Calculated properties

## dangling bond of As3≡Ga• type near the GaAs(110)/HfO2 interface, 1.0 Å into the GaAs from interface 2, the lower (110) face of GaAs against HfO2, total charge 0, reaction: Ga• + H2O → Ga-OH + H
r²SCAN + transition-state theory with a kT/h prefactor results
remark: one path at one site in one model; the released atom ends up bonded, not free; not checked against measurements
log10 of the ZPE-corrected reverse rate constant in s⁻¹ at 125 °C: 2.9
log10 of the ZPE-corrected reverse rate constant in s⁻¹ at 400 °C: 7.2

## amorphous Ga-Zn mixed oxide with a molar Ga-to-Zn ratio of 1:1, Zn atom (bonded to 5 O; 3.63 Å from the defect) at an O vacancy (charge 0; the missing O was bonded to 1 Ga and 2 Zn; nearest metals Ga at 1.5 Å, Zn at 1.6 Å, Zn at 1.7 Å, Zn at 3.5 Å and Zn at 3.6 Å)
r²SCAN results
remark: such values missed their lab check; a learned potential made the glass
⁶⁷Zn C_Q: -17.1 MHz
quadrupolar asymmetry parameter η_Q: 0.88

## adsorbed Co(CH2CHCH2)(CO)3 splitting into adsorbed Co(CO)3 and adsorbed CH2CHCH2 on the Si-terminated (111) facet of CoSi2, precovered with 2.7 N(CH3)2 nm⁻², A = 1.49 nm²
rev-vdW-DF2 results
remark: this method missed its lab check on clean surfaces' barriers; the path may rise further; a lower path may have been missed; only an estimate, as no saddle converged
activation energy from the adsorbed reactant: 1.00 eV
apparent activation energy relative to the gas-phase reactant: 0.30 eV

## amorphous In-Zn mixed oxide with a molar In-to-Zn ratio of 5:1, O atom (bonded to 4 In; 3.71 Å from the defect) at an O vacancy holding two H (charge +2; as one H on metal and a hydroxyl; the missing O was bonded to 2 In and 1 Zn; nearest metals Zn at 1.8 Å, In at 2.2 Å, In at 2.5 Å, In at 3.4 Å and In at 3.4 Å)
LAK on r²SCAN geometries results
remark: such values missed their lab check; a learned potential made the glass
C_Q(¹⁷O): 2.45 MHz